Computed values

| compound | system | theory | remark | segregation energy from its most stable site in bulk Ru (negative if bound) (most stable site) [eV] |
|---|---|---|---|---|
| Mn impurity at the hcp Ru (11-22)[1-100] symmetric tilt GB | solute coverage 1.06 atoms/nm² | RPBE | the same calculation in r2SCAN missed its lab check; the functionals disagree on the sign | -0.08 |